DFT results

crystal & symmetry & system & theory & remark & defect formation enthalpy ΔHf [eV] \\
\hline
cubic RuBa2H6 & Fm-3m, no. 225 & neutral interstitial O (O_i), 36-atom supercell, referenced to the pure elements & DFT-HSE06 & doubtful: it includes the strain energy of another functional's geometry & -2.68 \\